Calculated properties

amorphous InGaZnO4 of low density (5.53 g/cm³), O atom (bonded to 2 In and 2 Zn; 3.40 Å from the defect) at an O vacancy holding two H (charge +2; as one H on metal and a hydroxyl; the missing O was bonded to 3 In and 1 Ga; nearest metals Ga at 1.9 Å, In at 2.3 Å, In at 2.4 Å, In at 2.6 Å and In at 3.5 Å) by LAK on r²SCAN geometries (remark: such values missed their lab check; a learned potential made the glass; includes a lasting rearrangement of the glass) => ¹⁷O NMR quadrupolar coupling parameter C_Q 2.94 MHz
non-crystalline In–Ga–Zn oxide with [In]:[Ga]:[Zn] = 1:2:1, O atom (bonded to 1 In and 3 Ga; 3.27 Å from the defect) at an O vacancy (charge +2; the missing O was bonded to 1 In and 2 Ga; nearest metals In at 1.8 Å, Ga at 1.9 Å, Ga at 2.2 Å, Ga at 3.5 Å and Zn at 3.7 Å) by LAK on r²SCAN geometries (remark: such values missed their lab check; a learned potential made the glass; includes a lasting rearrangement of the glass; the sign means little, as η is near 1) => ¹⁷O NMR quadrupolar coupling parameter C_Q -2.61 MHz
non-crystalline In–Ga–Zn oxide with [In]:[Ga]:[Zn] = 3:1:2, O atom (bonded to 3 In and 1 Zn; 2.62 Å from the defect) at an O vacancy (charge +2; the missing O was bonded to 2 In and 2 Zn; nearest metals Zn at 2.1 Å, In at 2.4 Å, In at 2.5 Å, Zn at 2.5 Å and In at 3.2 Å) by HSE06 on r²SCAN geometries (remark: such values missed their lab check; a learned potential made the glass) => ¹⁷O NMR quadrupolar coupling parameter C_Q -3.94 MHz